Calculated properties

ωB97M-V/SMD//B3LYP-D4 gives the aqueous oxidation of the Si-H bond of Si(OH)F2-H by peracetic acid (3 further explicit waters, etchant at 1 mol/L, multistep oxidation) (remark: this method missed its lab check) an electronic energy of the third intermediate relative to the separated reactants (adduct) of -40.9 kJ/mol and an electronic energy of the product complex relative to the separated reactants of -500.0 kJ/mol. ωB97M-V/SMD//B3LYP-D4 gives F⁻-assisted hydrolysis of the Si–N bond in the silicon nitride cluster model Si(NH2)2(OH)-NHSiH3 in aqueous solution (1 M etchant, 3 more waters treated explicitly, associative channel) (remark: this method missed its lab check) an electronic energy of the third intermediate relative to the separated reactants (adduct) of -29.8 kJ/mol, an electronic energy of the fourth transition state relative to the separated reactants (H transfer) of -24.0 kJ/mol, an electronic energy of the fourth intermediate relative to the separated reactants (adduct) of -45.5 kJ/mol, an electronic energy of the fifth transition state relative to the separated reactants (Si-N breaks) of -37.4 kJ/mol and an electronic energy of the product complex relative to the separated reactants of -76.9 kJ/mol.